Na2Ag2CaBr6 (C2/m, no. 12) by r2SCAN+rVV10 -> avg. Bader vol. (Na) 9.3 Å³, avg. Bader vol. (Ag) 20.2 Å³, avg. Bader vol. (Ca) 13.6 Å³, avg. Bader vol. (Br) 36.8 Å³
VNi2Ru (I-4m2, no. 119) by DFT (r2SCAN) -> avg. Bader vol. (V) 9.1 Å³, avg. Bader vol. (Ni) 11.4 Å³, avg. Bader vol. (Ru) 15.6 Å³